Simulation summary

compound & symmetry & case & theory & remark & result \\
\hline
AuBiOTe & P4/nmm, #129 & using the AgBiOTe cell parameters & HISS+SOC & - & calculated smallest direct gap 0.316 eV \\
Mg₂LaCu₂ & I4/mmm, #139 & - & r2SCAN+SOC & - & calculated band gap 0.00 eV \\
HgAlSbTe & R3m, #160 & - & DFT-PBEsol & - & shear modulus (Hill average) 20.66 GPa; Young's modulus (Hill average) 54.14 GPa; elastic constant C11 76.67 GPa; elastic constant C12 32.09 GPa; elastic constant C13 30.40 GPa \\
Ti₆NbMo₂Ni₃ & Cmmm, #65 & - & DFT-HSE06 & - & density of states within about 0.4 eV of the Fermi level 0.706 states/eV per atom; energy of mixing from Ti2NbNi and Ti2MoNi in the P4/mmm structure 16.74 meV/atom \\
Na2ThAs2 & P-3m1 & +2.4% biaxial strain in the (11-20) plane, other dimensions held & DFT-HSE06 & without LO-TO splitting & highest zone-center phonon frequency 186 cm-1 \\
SbGaO₂S & P4mm, #99 & - & DD-PBE0 & - & calculated band gap 1.65 eV \\
ScPdAs & F4̄3m, #216 & - & DFT (LDA) & - & hole mass (harmonic mean over directions) 0.231 m_e; shear modulus (Hill average) 46.61 GPa; Young's modulus (Hill average) 124.9 GPa; elastic constant C11 168.7 GPa; elastic constant C12 110.7 GPa \\
Mg₂HfZr₇Zn₂ & I4mm, #107 & uniaxial strain ε = +3% along [001] & DFT-HSE06 & - & volume 22.1 Å³/atom \\
NaScOsH₆ & F4̄3m, #216 & under an applied pressure of 8 GPa & DFT (LDA) & without LO-TO splitting & highest zone-center phonon frequency 2033 cm-1 \\
MoRh & P4/mmm, #123 & - & DFT-HSE06 & doubtful: it includes the strain energy of another functional's geometry & energy relative to the Pmma structure -2.86 meV/atom \\
K3F2Br & Immm & - & r2SCAN+D3(BJ) & - & mean electronic relative permittivity 2.163; long-wavelength refractive index (mean over directions) 1.471 \\
CoIr₃ & P4/mmm, #123 & - & DFT-r2SCAN & - & net magnetic moment 0.00 μB/atom \\